CaYPt4Sn2 [P-6m2], Ag substituting for Pt (next to 3 Ca, 4 Pt, 3 Sn and 1 Y), 1 in 16 by r²SCAN => density of states N(E) averaged over approximately EF ± 0.4 eV 0.444 states/eV per atom
hafnium tungsten iridium oxide Hf₂WIrO₈ [No. 35], neutral hafnium-site vacancy (V_Hf) (site 1 of 2), 24-atom cell by optPBE-vdW => density of states N(E) averaged over approximately EF ± 0.4 eV 0.395 states/eV per atom
NbWMo₆ intermetallic [No. 123], bismuth-for-tungsten substitution (Bi_W), 1 in 4 by GGA-PBEsol => density of states N(E) averaged over approximately EF ± 0.4 eV 0.557 states/eV per atom
gold copper gallium telluride AuCu₂GaTe₄ [No. 121], cadmium-for-gallium substitution (Cd_Ga), 1 in 4 by r2SCAN+SOC => density of states N(E) averaged over approximately EF ± 0.4 eV 0.540 states/eV per atom
PdNiGa intermetallic [No. 129] by r2SCAN+SOC => density of states N(E) averaged over approximately EF ± 0.4 eV 0.597 states/eV per atom
MnPtNi₂ intermetallic [No. 123], neutral oxygen interstitial defect (Oᵢ), 32-atom cell by GGA-PBEsol => density of states N(E) averaged over approximately EF ± 0.4 eV 1.063 states/eV per atom, spin polarization near EF 15.26 %
copper cobalt germanium sulfide (Cu₂CoGeS₄) [No. 121], aluminum-for-germanium substitution (Al_Ge), 1 in 4 by GGA-PBEsol (remark: not the ground state; doubtful: the moment doesn't fit the electron count, so bands are partly filled on this k-mesh) => density of states N(E) averaged over approximately EF ± 0.4 eV 0.477 states/eV per atom, spin polarization near EF -32.15 %, total magnetization of the cell 11.19 μ_B, largest local spin magnetic moment μ_spin 1.947 μ_B
tantalum niobium molybdenum selenide Ta₂Nb₂MoSe₁₀ [No. 8], bismuth-for-selenium substitution (Bi_Se) (site 8 of 10), 1 in 30 by HSE06+D3(BJ) (remark: doubtful: the cells may differ in a second way, such as a distortion that only some of them made, so their differences needn't come from the stated change) => density of states N(E) averaged over approximately EF ± 0.4 eV 0.354 states/eV per atom
fluorite-type PtIn₂, germanium-for-indium substitution (Ge_In), 1 in 16 by r²SCAN => density of states N(E) averaged over approximately EF ± 0.4 eV 0.401 states/eV per atom
TaW₃S₄Se₄ [No. 6], niobium-for-tungsten substitution (Nb_W) (site 3 of 3), 1 in 6 by HSE06+D3(BJ) => density of states N(E) averaged over approximately EF ± 0.4 eV 0.290 states/eV per atom
Mo₃Cr intermetallic [No. 223], neutral molybdenum antisite on the chromium site (Mo_Cr), 32-atom cell by r²SCAN => density of states N(E) averaged over approximately EF ± 0.4 eV 0.665 states/eV per atom
Ru5Co3 [P3m1] by GGA-PBEsol => density of states N(E) averaged over approximately EF ± 0.4 eV 1.062 states/eV per atom, spin polarization near EF -4.52 %, largest local spin magnetic moment μ_spin 1.405 μ_B
Ba4In2Te3Se5 [P1] by HSE => density of states N(E) averaged over approximately EF ± 0.4 eV 0.051 states/eV per atom
niobium telluride Nb₃Te₄ [No. 176], copper-for-niobium substitution (Cu_Nb), 1 in 12 by r²SCAN => density of states N(E) averaged over approximately EF ± 0.4 eV 0.400 states/eV per atom
SrAu3Zn2 [P6/mmm], Li substituting for Zn, 16.7% Li by r²SCAN => density of states N(E) averaged over approximately EF ± 0.4 eV 0.373 states/eV per atom
titanium iridium boride Ti₂Ir₆B [No. 225], neutral boron-site vacancy (V_B), 36-atom cell by OFR2 => density of states N(E) averaged over approximately EF ± 0.4 eV 0.358 states/eV per atom